Calculated properties

- InAsSe₃ (C2/m): r²SCAN+SOC (remark: The undoped crystal's own electrons and holes change the coefficient by 10 μV/K or more up to 10¹⁹ per cm³ at 600 K and up to 10²⁰ at 900 K, and the second set's often at heavier doping and lower temperature too. Those values, of which some even have their sign reversed, hang on the gap, and on giving electrons and holes the same relaxation time. r2SCAN usually makes a gap too narrow. HSE06 gives these bands a gap of 0.87 eV) undoped Seebeck coefficient with scattering by density of states (300 K) -684 μV/K, undoped Seebeck coefficient with scattering by density of states (600 K) -339 μV/K, undoped Seebeck coefficient with scattering by density of states (900 K) -238 μV/K
- Tl2SiSe3 (P-1): r²SCAN+SOC undoped Seebeck coefficient with scattering by density of states (900 K) -36 μV/K
- Ba₂Cu₂HfSe₅ (C2/m): r²SCAN+SOC (remark: The undoped crystal's own electrons and holes change the coefficient by 10 μV/K or more up to 10¹⁸ per cm³ at 300 K, up to 10¹⁹ at 600 K and up to 10²⁰ at 900 K, and the second set's often at heavier doping and lower temperature too. Those values, of which some even have their sign reversed, hang on the gap, and on giving electrons and holes the same relaxation time. r2SCAN usually makes a gap too narrow. HSE06 gives these bands a gap of 0.67 eV) undoped Seebeck coefficient with scattering by density of states (300 K) -66 μV/K, undoped Seebeck coefficient with scattering by density of states (600 K) -80 μV/K, undoped Seebeck coefficient with scattering by density of states (900 K) -92 μV/K
- Sr2Cu2S3 (C2/m): r²SCAN+SOC (remark: The undoped crystal's own electrons and holes change the coefficient by 10 μV/K or more up to 10¹⁸ per cm³ at 900 K, and the second set's often at heavier doping and lower temperature too. Those values hang on the gap, and on giving electrons and holes the same relaxation time. r2SCAN usually makes a gap too narrow. HSE06 gives these bands a gap of 1.84 eV) undoped Seebeck coefficient with scattering by density of states (600 K) -814 μV/K, undoped Seebeck coefficient with scattering by density of states (900 K) -576 μV/K
- ZnInGaTe₂Se₂ (P1): r²SCAN+SOC undoped Seebeck coefficient with scattering by density of states (900 K) -763 μV/K
- Na2AuAs (Cmcm): HSE06+SOC undoped Seebeck coefficient with scattering by density of states (600 K) -561 μV/K, undoped Seebeck coefficient with scattering by density of states (900 K) -393 μV/K
- Ba₂HfZrS₆ (Fm3̄m): HSE06+SOC undoped Seebeck coefficient with scattering by density of states (600 K) -975 μV/K, undoped Seebeck coefficient with scattering by density of states (900 K) -656 μV/K
- diamond-cubic Ge (Fd-3m): HSE06+SOC undoped Seebeck coefficient with scattering by density of states (600 K) -217 μV/K, undoped Seebeck coefficient with scattering by density of states (900 K) -159 μV/K
- SrCaAgBi (F-43m): r²SCAN+SOC (remark: The undoped crystal's own electrons and holes change the coefficient by 10 μV/K or more up to 10¹⁹ per cm³ at 300 K, up to 10²⁰ at 600 K and up to 10²⁰ at 900 K, and the second set's often at heavier doping and lower temperature too. Those values, of which some even have their sign reversed, hang on the gap, and on giving electrons and holes the same relaxation time. r2SCAN usually makes a gap too narrow. HSE06 gives these bands a gap of 0.05 eV) undoped Seebeck coefficient with scattering by density of states (300 K) 80 μV/K, undoped Seebeck coefficient with scattering by density of states (600 K) 58 μV/K, undoped Seebeck coefficient with scattering by density of states (900 K) 53 μV/K
- Ba₂MgAsP (Cmc2₁): r²SCAN+SOC undoped Seebeck coefficient with scattering by density of states (600 K) -780 μV/K, undoped Seebeck coefficient with scattering by density of states (900 K) -613 μV/K
- CrP2 (C2/m): HSE06+SOC undoped Seebeck coefficient with scattering by density of states (300 K) 0 μV/K, undoped Seebeck coefficient with scattering by density of states (600 K) -28 μV/K, undoped Seebeck coefficient with scattering by density of states (900 K) -44 μV/K
- ZnSnAsP (I2₁2₁2₁): r²SCAN+SOC (remark: The undoped crystal's own electrons and holes change the coefficient by 10 μV/K or more up to 10¹⁸ per cm³ at 900 K, and the second set's often at heavier doping and lower temperature too. Those values hang on the gap, and on giving electrons and holes the same relaxation time. r2SCAN usually makes a gap too narrow. HSE06 gives these bands a gap of 1.13 eV) undoped Seebeck coefficient with scattering by density of states (600 K) -574 μV/K, undoped Seebeck coefficient with scattering by density of states (900 K) -376 μV/K
- PtIn6Ga2O8 (Fm-3m): HSE06+SOC undoped Seebeck coefficient with scattering by density of states (900 K) -722 μV/K
- half-Heusler LiZnSb: r²SCAN+SOC (remark: The undoped crystal's own electrons and holes change the coefficient by 10 μV/K or more up to 10¹⁸ per cm³ at 900 K, and the second set's often at heavier doping and lower temperature too. Those values hang on the gap, and on giving electrons and holes the same relaxation time. r2SCAN usually makes a gap too narrow. HSE06 gives these bands a gap of 1.17 eV) undoped Seebeck coefficient with scattering by density of states (600 K) 704 μV/K, undoped Seebeck coefficient with scattering by density of states (900 K) 480 μV/K
- AgBSe2 (P-1): HSE06+SOC undoped Seebeck coefficient with scattering by density of states (900 K) -702 μV/K
- Cd4OS3 (Pmn21): r²SCAN+SOC (remark: The undoped crystal's own electrons and holes change the coefficient by 10 μV/K or more up to 10¹⁸ per cm³ at 900 K, and the second set's often at heavier doping and lower temperature too. Those values hang on the gap, and on giving electrons and holes the same relaxation time. r2SCAN usually makes a gap too narrow. HSE06 gives these bands a gap of 1.77 eV) undoped Seebeck coefficient with scattering by density of states (600 K) -934 μV/K, undoped Seebeck coefficient with scattering by density of states (900 K) -609 μV/K